{"compound": "monoclinic CrCaF5", "space_group": "C2/c, No. 15", "system": "(11-2) surface plane, top layer F, then F, F and Ca2Cr2F4", "method": "r2SCAN+U", "magnetic moment within the atomic spheres of the uppermost Cr atoms [Bohr magnetons]": 2.36}
{"compound": "Cu2CdSiSe2S2", "space_group": "C2", "system": "P on Si's site, in the growth that favours it most", "method": "r2SCAN with HSE06 band edges", "E_f(q = +1, E_F = E_VBM) [eV]": 1.07, "E_f(q = 0, E_F = E_VBM) [eV]": 2.50, "E_f(q = -1, E_F = E_VBM) [eV]": 4.09, "E_f(q = -2, E_F = E_VBM) [eV]": 6.36}
{"compound": "tetragonal Mg2SmH7", "space_group": "P4_12_12, No. 92", "system": "(001) surface plane, top layer half a layer of H, then Mg, H, SmH3, H, Mg, 2 H, Mg, H, SmH3, H, Mg, 2 H, Mg, H, SmH3, H, Mg and 2 H", "method": "DFT-r2SCAN", "vertical relaxation of surface hydrogen (negative towards the centre of the slab) [Å]": 0.32}
{"compound": "WSeS", "space_group": "P-3m1", "system": "(0001) surface, ending in S over W, from the bulk band edges", "method": "DFT-HSE06", "IP [eV]": 5.59}
{"compound": "rhombohedral TiBaO3", "system": "Cu_{Ti} center", "method": "DD-RSH-CAM", "remark": "further charges may be stable", "ZPL (e⁻ capture at q = -1) [eV]": 4.35, "Franck-Condon shift d_FC for capture of an electron by a center of charge -1 [eV]": 1.18, "⟨ħω⟩ (e⁻ capture, initial q = -1) [meV]": 77, "lower bound on the HR factor for electron capture at charge -1": 15.3, "classical barrier for electron capture by multiphonon emission at a center of charge -1 [eV]": 2.12, "vertical emission energy for radiative electron capture by the -1 state [eV]": 3.16}
{"compound": "YCoO3", "space_group": "Pnma", "system": "interstitial O, in equilibrium with the phases into which the crystal would decompose", "method": "r2SCAN with HSE06 band edges", "remark": "further charges may be stable", "formation energy ΔE_f with the Fermi level at the center of the bandgap [eV]": 3.53}
{"compound": "BaxSr1−xMoO4 (x = 0.35)", "space_group": "I4_1/a, No. 88", "system": "random solid solution", "method": "DFT-r2SCAN", "average Ba–O nearest-neighbor distance [Å]": 2.73, "average Sr–O nearest-neighbor distance [Å]": 2.62}
{"compound": "monoclinic In2Te2Se", "space_group": "Cc, No. 9", "system": "H_{i} center", "method": "DFT-HSE06", "ε(1+/1−) − E_v [eV]": 1.46, "E_c − ε(1+/1−) [eV]": 0.22}